{"formula": "wurtzite ZnSe", "sg": "P63mc", "xc": "LDA", "energy relative to the zinc blende structure [meV/atom]": 4.71}
{"formula": "B1 N1", "sg": "Fmm2", "xc": "GFN1-xTB (tight binding)", "energy relative to the zinc blende structure [meV/atom]": 116.5}